Simulation summary

Compound & Space group & Case & Method & Remark & Result \\
\hline
LuNiZn₄ & F4̄3m, #216 & in the LuRuZn₄ lattice & DFT-PBEsol & - & DOS near EF (about ±0.2 eV) 0.608 states/eV per atom \\
Pt₅Cu₇ & Cm, #8 & +3% biaxial strain parallel to (001), zero out-of-plane strain & MEAM (force field) & - & elastic strain energy 25.34 meV atom⁻¹; direction-averaged in-plane stress σip (positive for tension) 9.375 GPa \\
Ag₄Co & Ibam, #72 & uniaxially strained by +0.75% along [100] & PET-OMat-S (machine-learned potential) & - & volume per atom 16.9 A^3/atom \\
KBaTa₂O₆ & Fm3̄m, #225 & - & DFT (LDA) & - & DOS near EF (about ±0.2 eV) 0.157 states/eV per atom \\
CrGa & Fd3̄m, #227 & - & DFT-HSE06 & - & largest atomic spin magnetic moment 3.923 μ_B \\
Cd₃Sn₃S₄Se₂ & C2/m, #12 & - & PET-MAD-S 1.6 (machine-learned potential) & - & GH 24.87 GPa; modulus of elasticity (Hill average) 65.07 GPa; ν_VRH 0.308; longitudinal acoustic velocity (polycrystalline average) 3.928 km/s; transverse sound velocity vt of the polycrystalline aggregate 2.069 km/s; Debye temperature ΘD from the average sound velocity 241.0 K \\
Na₃AuTe₂ & I4₁32, #214 & - & M08-SO & - & calculated minimum direct band gap 4.176 eV \\
LiAs3O8 & C2/m & +3% biaxial strain in the (001) plane & SCAN & - & calculated minimum direct band gap 1.444 eV \\
Ca₅Bi₂O₂ & P4/mmm, #123 & +2.4% isotropic strain within the (001) plane & DFT-HSE06 & - & volume per atom 25.2 A^3/atom \\
MgVO₃ & R3̄, #148 & non-spin-polarized & DFT-r2SCAN & doubtful & energy relative to the ferromagnetically initialized configuration 320.8 meV per V atom \\
1T-SiTe₂ & P3̄m1, #164 & uniaxially strained by +3% along [112̄0] & DFT (LDA) & - & DOS near EF (about ±0.2 eV) 0.449 states/eV per atom; mean magnitude of the group velocity on the Fermi surface 5.153 10⁵ m/s \\
VSnNbS6 & Cm & - & r²SCAN+D3(BJ) & - & net magnetization 0.22 μ_B/atom \\
ZnSiPBi & Cc & - & DFT-HSE06 & - & CBM effective mass 0.37 m_e \\
Sr₂LuInTe₄ & P2/m, #10 & - & DFT (LDA) & doubtful: it includes the strain energy of another functional's geometry & E_f -1.22 eV atom⁻¹ \\
Pb₂CdSnSe₂S₂ & Pm, #6 & - & vdW-DF-cx & - & calculated energy gap 0.00 eV \\
CaSiF₆ & R3̄, #148 & uniaxial strain ∥ [0001]: +2%, transverse dimensions constant & DFT-HSE06 & - & calculated minimum direct band gap 9.677 eV; median optical transition energy E_med 19.97 eV \\